tetragonal Ba3HfO9Sn2 (P4/mmm), +0.5% [110] uniaxial strain by HSE06@PBE -> theoretical band gap 3.24 eV
hexagonal AgCs6CuO2 (P-6m2), (0001) in-plane biaxial strain of -1% by GGA-PBEsol -> volume 37.2 Å³/atom
tetragonal PbTiO3 (P4mm), -2.4% biaxial strain in the (001) plane by GGA-PBEsol -> lowest optical phonon at the zone centre (negative if imaginary) 100.6 cm⁻¹, mean electronic relative permittivity 6.652, long-wavelength refractive index (mean over directions) 2.579, birefringence (extraordinary less ordinary index) -0.086 [experiment: unstrained PbTiO3 (P4mm): electronic permittivity 6.25, refractive index 2.668 (ceramic, at 633 nm)]
tetragonal O4TiV (I-4m2), (110) biaxial strain, ε∥ = +2.4%, ε⊥ = 0 by GGA-PBEsol -> density of states within about 0.2 eV of the Fermi level 0.556 states/eV per atom, spin polarisation near the Fermi level 93.69 %, largest spin moment on one atom 0.782 μB, energy relative to the unstrained cell 14.36 meV/atom, mean in-plane stress, positive in tension 8.520 GPa
BiGe2Sb3Te8, atomically thin sheet, +2.25% equibiaxial in-plane strain by GGA-PBE -> energy relative to the unstrained cell 6.912 meV/atom, mean in-plane stress, positive in tension 2.119 N/m
trigonal Hf2Se4SnTe2 (P3m1) by rev-vdW-DF2 -> formation energy -0.83 eV/atom
rhombohedral ordered ZnSe0.5Te0.5 (R3m), (0001) biaxial strain, ε∥ = +1.5%, ε⊥ = 0 by DFT-LDA (remark: without LO-TO splitting) -> highest zone-center phonon 222 cm-1
monoclinic ordered W0.2Mo0.8S2 (Cm), (100) in-plane biaxial strain of +2% by PET-OMat-S+D3(BJ) (machine-learned potential) -> volume 18.0 Å³/atom
hexagonal ordered SnS0.5Se1.5 (P-6m2) by PBE+D3(BJ) (remark: doubtful: it relaxed to a cell whose proportions differ from the given one's by over 8%) -> formation energy -0.19 eV/atom
rhombohedral ordered Sc0.8Ga0.2N (R-3m) by GGA-PBE -> formation energy -1.52 eV/atom
orthorhombic Al2GaO6Sc (Pmma), Pmma ordering, 67% unlike pairs by HSEsol (remark: doubtful: it includes the strain energy of another functional's geometry) -> energy relative to the Imm2 order 14.69 meV/atom
trigonal CNTaV (P3m1) by SevenNet-0 (machine-learned potential) -> bulk modulus 287 GPa
zinc blende niobium nitride by r2SCAN meta-GGA -> density of states within about 0.2 eV of the Fermi level 0.655 states/eV per atom, mean Fermi velocity 3.849 10⁵ m/s
monoclinic LiBO2 (lithium metaborate) (P2_1/c), -1.5% [001] uniaxial strain by GGA-PBEsol (remark: doubtful) -> hole mass (harmonic mean over directions) 2.137 m_e
orthorhombic strontium stannate (Pnma) by r²SCAN+D3(BJ) (remark: doubtful: it includes the strain energy of another functional's geometry) -> energy relative to the Pm-3m structure -35.67 meV/atom
rhombohedral ordered InGa0.5Al0.5O3 (R3) by DFT-LDA -> electron effective mass 0.23 m_e